DFT results

- Y₃FeAl₃Sn₂ (101̄0) surface [No. 189], 12.4-Å-thick slab: PET-OMat-S (machine-learned potential) surface energy γ 0.90 J m-2
- Hf₂Mo₃Ge₄ (100) surface [No. 14], 12.8-Å-thick slab: r²SCAN+D3(BJ) DOS near EF (about ±0.2 eV) 0.595 states/eV per atom